Simulation summary

At the PBEsol (partly with r2SCAN force constants) + T-matrix and Boltzmann transport level, the iron interstitial (Fe_{i}) in 4H-silicon carbide [#186] (4H, q = -2, without phonon-carrier scattering, isotropic average) (remark: the same calculation in r2SCAN missed its lab check on dopants that give free carriers; the defect's scattering is probably a little low; from a small supercell, whose images affect the defect strongly) shows a lattice heat conductivity for 1 × 10¹⁷ defects per cubic centimetre at 300 K of 424 W m-1 K-1, a 300 K lattice thermal conductivity at a defect density of 1E18 cm-3 of 414 W m-1 K-1, a lattice heat conductivity for 1 × 10¹⁹ defects per cubic centimeter at 300 K of 344 W m-1 K-1 and a lattice contribution to the thermal conductivity at 300 K with 1 × 10²⁰ defects per cm³ of 185 W m-1 K-1.